Simulation summary

NiGa2GeO6 (space group C2/c) was studied in r2SCAN+U, where its elastic stiffness C44 equals 103 GPa, its elastic stiffness C55 equals 76.2 GPa, its elastic stiffness C66 equals 53.3 GPa, its elastic stiffness C15 equals 8.2 GPa, its elastic stiffness C25 equals 28.2 GPa and its elastic stiffness C35 equals -20.0 GPa.

Within r2SCAN, Mo2GeB (space group #194) is found to have an elastic stiffness C11 of 321 GPa, an elastic stiffness C12 of 134 GPa, an elastic stiffness C13 of 200 GPa, an elastic stiffness C33 of 297 GPa and an elastic stiffness C44 of 197 GPa.

Within r2SCAN, Ag3(PO4)2 (space group P-1) is found to have an elastic stiffness C45 of -1.0 GPa, an elastic stiffness C46 of 2.3 GPa and an elastic stiffness C56 of -6.9 GPa.

Within r2SCAN+rVV10, C10H14ClNO3 (space group #4) is found to have an elastic stiffness C44 of 3.1 GPa, an elastic stiffness C55 of 4.5 GPa, an elastic stiffness C66 of 5.3 GPa, an elastic stiffness C15 of -0.3 GPa, an elastic stiffness C25 of 0.9 GPa and an elastic stiffness C35 of -2.1 GPa.

Within r2SCAN, Ti3CrRh2 (space group #65) is found to have an elastic stiffness C44 of 67.5 GPa, an elastic stiffness C55 of 69.0 GPa and an elastic stiffness C66 of 128 GPa.

MnTiS4 (space group #10) was studied in r2SCAN+rVV10, where its elastic stiffness C11 equals 138 GPa, its elastic stiffness C12 equals 24.5 GPa, its elastic stiffness C13 equals 12.7 GPa, its elastic stiffness C22 equals 153 GPa, its elastic stiffness C23 equals 12.1 GPa and its elastic stiffness C33 equals 36.4 GPa.

Ti2TaNb3 (space group P-1) was studied in r2SCAN, where its elastic stiffness C24 equals 9.0 GPa, its elastic stiffness C25 equals -10.0 GPa, its elastic stiffness C26 equals 3.3 GPa, its elastic stiffness C34 equals -8.8 GPa, its elastic stiffness C35 equals 6.6 GPa and its elastic stiffness C36 equals 6.6 GPa.

Within r2SCAN+rVV10, C9H16DyNaO9 (space group #2) is found to have an elastic stiffness C45 of -1.4 GPa, an elastic stiffness C46 of -1.9 GPa and an elastic stiffness C56 of 1.6 GPa.

YZn5 (space group P6/mmm) was studied in r2SCAN, where its elastic stiffness C11 equals 153 GPa, its elastic stiffness C12 equals 61.1 GPa, its elastic stiffness C13 equals 52.7 GPa, its elastic stiffness C33 equals 190 GPa and its elastic stiffness C44 equals 67.0 GPa.

Within r2SCAN, TiSnSb (space group #70) is found to have an elastic stiffness C11 of 166 GPa, an elastic stiffness C12 of 64.5 GPa, an elastic stiffness C13 of 46.9 GPa, an elastic stiffness C22 of 142 GPa, an elastic stiffness C23 of 50.8 GPa and an elastic stiffness C33 of 185 GPa.

VPd3Au2 (space group #65) was studied in r2SCAN, where its elastic stiffness C11 equals 210 GPa, its elastic stiffness C12 equals 140 GPa, its elastic stiffness C13 equals 149 GPa, its elastic stiffness C22 equals 222 GPa, its elastic stiffness C23 equals 144 GPa and its elastic stiffness C33 equals 217 GPa.

MgPd6Sb2 (space group #12) was studied in r2SCAN, where its elastic stiffness C11 equals 190 GPa, its elastic stiffness C12 equals 117 GPa, its elastic stiffness C13 equals 113 GPa, its elastic stiffness C22 equals 160 GPa, its elastic stiffness C23 equals 108 GPa and its elastic stiffness C33 equals 204 GPa.

SrSiO3 (space group #2) was studied in r2SCAN, where its elastic stiffness C24 equals 0.8 GPa, its elastic stiffness C25 equals 2.7 GPa, its elastic stiffness C26 equals -10.3 GPa, its elastic stiffness C34 equals -9.4 GPa, its elastic stiffness C35 equals 11.6 GPa and its elastic stiffness C36 equals -0.7 GPa.

YSc3Rh (space group #59) was studied in r2SCAN, where its elastic stiffness C11 equals 106 GPa, its elastic stiffness C12 equals 32.1 GPa, its elastic stiffness C13 equals 47.6 GPa, its elastic stiffness C22 equals 90.6 GPa, its elastic stiffness C23 equals 51.2 GPa and its elastic stiffness C33 equals 93.1 GPa.

Within r2SCAN+rVV10, HgCd2S3 (space group #36) is found to have an elastic stiffness C44 of 12.9 GPa, an elastic stiffness C55 of 12.7 GPa and an elastic stiffness C66 of 14.0 GPa.

Within r2SCAN, V2RhPt5 (space group #38) is found to have an elastic stiffness C11 of 401 GPa, an elastic stiffness C12 of 188 GPa, an elastic stiffness C13 of 186 GPa, an elastic stiffness C22 of 414 GPa, an elastic stiffness C23 of 180 GPa and an elastic stiffness C33 of 399 GPa.

Rh2Ga9 (space group #14) was studied in r2SCAN, where its elastic stiffness C11 equals 188 GPa, its elastic stiffness C12 equals 69.0 GPa, its elastic stiffness C13 equals 39.2 GPa, its elastic stiffness C22 equals 180 GPa, its elastic stiffness C23 equals 76.1 GPa and its elastic stiffness C33 equals 175 GPa.

C6H12Ga4O18P6 (space group P-1) was studied in r2SCAN+rVV10, where its elastic stiffness C44 equals 21.9 GPa, its elastic stiffness C55 equals 29.2 GPa, its elastic stiffness C66 equals 23.6 GPa, its elastic stiffness C14 equals -2.0 GPa, its elastic stiffness C15 equals 5.2 GPa and its elastic stiffness C16 equals 2.4 GPa.

Within r2SCAN, CaIrGaSn (space group C2/m) is found to have an elastic stiffness C44 of 69.7 GPa, an elastic stiffness C55 of 42.8 GPa, an elastic stiffness C66 of 31.5 GPa, an elastic stiffness C15 of 4.2 GPa, an elastic stiffness C25 of -0.4 GPa and an elastic stiffness C35 of -4.1 GPa.

Nb3Al2N (space group #213) was studied in r2SCAN, where its elastic stiffness C11 equals 354 GPa, its elastic stiffness C12 equals 134 GPa and its elastic stiffness C44 equals 131 GPa.

Within r2SCAN, CsBeAsO4 (space group Pna21) is found to have an elastic stiffness C11 of 95.5 GPa, an elastic stiffness C12 of 52.9 GPa, an elastic stiffness C13 of 44.8 GPa, an elastic stiffness C22 of 85.3 GPa, an elastic stiffness C23 of 19.8 GPa and an elastic stiffness C33 of 99.0 GPa.

Pr3NiGa10 (space group #47) was studied in r2SCAN, where its elastic stiffness C11 equals 174 GPa, its elastic stiffness C12 equals 38.2 GPa, its elastic stiffness C13 equals 50.4 GPa, its elastic stiffness C22 equals 134 GPa, its elastic stiffness C23 equals 49.5 GPa and its elastic stiffness C33 equals 182 GPa.

Within r2SCAN+U, MgNi2O4 (space group #141) is found to have an elastic stiffness C11 of 299 GPa, an elastic stiffness C12 of 80.2 GPa, an elastic stiffness C13 of 133 GPa, an elastic stiffness C33 of 225 GPa, an elastic stiffness C44 of 87.7 GPa and an elastic stiffness C66 of 27.5 GPa.

La6Al2SiSe14 (space group P3) was studied in r2SCAN+rVV10, where its elastic stiffness C11 equals 96.2 GPa, its elastic stiffness C12 equals 35.0 GPa, its elastic stiffness C13 equals 41.4 GPa, its elastic stiffness C33 equals 75.2 GPa, its elastic stiffness C44 equals 30.5 GPa and its elastic stiffness C14 equals 1.5 GPa.